First-principles data

1. In2HfSiO7 (Cm): HSE06 hybrid DFT theoretical band gap 4.49 eV
2. nickel(II) orthosilicate spinel, [111] axis strained uniaxially by -1.5%: r2SCANh theoretical band gap 3.87 eV
3. Ag$_{3}$Al$_{5}$ (Pmmm): HSE06 hybrid DFT theoretical band gap 0.00 eV
4. C$_{6}$H$_{9}$N$_{3}$S$_{2}$ (P2$_{1}$), (001) in-plane biaxial strain of +2.4%, no out-of-plane cell relaxation: r2SCAN-L theoretical band gap 2.14 eV
5. MgGaAlSe$_{2}$TeS (P1): HSE06 hybrid DFT theoretical band gap 2.84 eV
6. Hf2Zr2RuRh3 (Pm), Amm2 order with 40% unlike pairs: r2SCAN+SOC theoretical band gap 0.00 eV
7. Al2Se3S2 (Cm): rev-vdW-DF2 theoretical band gap 1.19 eV
8. CsNbN$_{2}$ (Fd-3m): r2SCAN0 theoretical band gap 3.55 eV